Q: What does r2SCAN meta-GGA give for Sr2HfSbO6 [P21/c, no. 14]?
A: The D_calc is 6.825 g/cm3, the mean NN distance is 2.170 angstrom, the a is 5.798 angstrom, the b-axis length is 5.840 angstrom, the c-axis length is 10.05 angstrom and the angle β between the conventional lattice vectors a and c is 125.2 degrees.